{"formula": "cation–anion codoped Pca2₁ Hf0.5Zr0.5O2 (Y on 6.25% of cation sites, H on 3.12% of anion sites)", "case": "0 GPa, Hf15Zr15Y2O62H2 quasirandom supercell, single configuration, single domain, 1-axis on the long axis, 3-axis on the polarization vector as defined from cubic fluorite", "xc": "r2SCAN+rVV10", "remark": "not checked against measurements", "elastic constant C11 [GPa]": 377, "elastic constant C22 [GPa]": 390, "elastic constant C33 [GPa]": 381, "elastic constant C23 [GPa]": 128, "elastic constant C13 [GPa]": 114, "elastic constant C12 [GPa]": 148}
{"formula": "Ba/Ta co-substituted Pca2₁ Hf0.5Zr0.5O2 (Ba on 3.12% of cation sites, Ta on 6.25% of cation sites)", "case": "0 GPa, Zr15Hf14Ta2BaO64 quasirandom supercell, single configuration, single domain, 1-axis on the long axis, 3-axis on the polarization vector as defined from cubic fluorite", "xc": "r2SCAN+rVV10", "remark": "not checked against measurements", "elastic constant C11 [GPa]": 362, "elastic constant C22 [GPa]": 380, "elastic constant C33 [GPa]": 357, "elastic constant C23 [GPa]": 126, "elastic constant C13 [GPa]": 106, "elastic constant C12 [GPa]": 144}
{"formula": "polar Pca2₁ phase of HfO2 with 6.25 cat.% Lu and compensating vacancies on 1.56% of O sites", "case": "(111) film with ε_xx = ε_yy = +2% in the film plane, one quasirandom Hf30Lu2O63 supercell, monodomain, index 1 for the long axis, index 3 for the polarization direction relative to fluorite", "xc": "PBEsol", "remark": "not checked against measurements", "elastic constant C11 [GPa]": 299, "elastic constant C22 [GPa]": 365, "elastic constant C33 [GPa]": 367, "elastic constant C23 [GPa]": 113, "elastic constant C13 [GPa]": 84, "elastic constant C12 [GPa]": 110}
{"formula": "polar Pca2₁ phase of Hf0.25Zr0.75O2 with 12.5 cat.% Ga and compensating vacancies on 3.12% of O sites", "case": "0 GPa, Zr21Hf7Ga4O62 quasirandom supercell, single configuration, single domain, 1-axis on the long axis, 3-axis on the polarization vector as defined from cubic fluorite", "xc": "r²SCAN", "remark": "not checked against measurements; the polar phase is strongly distorted", "elastic constant C11 [GPa]": 286, "elastic constant C22 [GPa]": 356, "elastic constant C33 [GPa]": 361, "elastic constant C23 [GPa]": 123, "elastic constant C13 [GPa]": 84, "elastic constant C12 [GPa]": 115}
{"formula": "wurtzite-type Zn0.67Mg0.33O containing Ge at 4.17% of cation sites and charge-balancing cation vacancies at 4.17% of cation sites", "case": "zero pressure, one Zn28Mg16Ge2O48 SQS, single-domain state", "xc": "LDA", "remark": "not checked against measurements", "elastic constant C11 [GPa]": 189, "elastic constant C12 [GPa]": 111, "elastic constant C13 [GPa]": 94, "elastic constant C33 [GPa]": 157, "elastic constant C44 [GPa]": 40}
{"formula": "polar orthorhombic (Pca21) ZrO2 with Tm on 6.25% of the cation sites and compensating vacancies on 1.56% of the O sites", "case": "stress-free, one quasi-random Zr30Tm2O63 cell, single domain, axis 1 the long one and 3 along the polarization as counted from fluorite", "xc": "r2SCAN+rVV10", "remark": "not checked against measurements", "elastic constant C11 [GPa]": 360, "elastic constant C22 [GPa]": 376, "elastic constant C33 [GPa]": 371, "elastic constant C23 [GPa]": 126, "elastic constant C13 [GPa]": 113, "elastic constant C12 [GPa]": 146}
{"formula": "wz-ZnO:Li,Ga with 16.7% Li and 16.7% Ga as percentages of all cation sites", "case": "zero pressure, one Zn32Li8Ga8O48 SQS, single-domain state", "xc": "PBEsol", "remark": "not checked against measurements", "elastic constant C11 [GPa]": 172, "elastic constant C12 [GPa]": 94, "elastic constant C13 [GPa]": 82, "elastic constant C33 [GPa]": 174, "elastic constant C44 [GPa]": 37}
{"formula": "Pca2₁ Hf0.5Zr0.5O2:C (1.56% anion-site substitution, 1.56% of O sites vacant for charge compensation)", "case": "0 GPa, Hf16Zr16CO62 quasirandom supercell, single configuration, single domain, 1-axis on the long axis, 3-axis on the polarization vector as defined from cubic fluorite", "xc": "LDA", "remark": "not checked against measurements", "elastic constant C11 [GPa]": 397, "elastic constant C22 [GPa]": 418, "elastic constant C33 [GPa]": 412, "elastic constant C23 [GPa]": 146, "elastic constant C13 [GPa]": 135, "elastic constant C12 [GPa]": 165}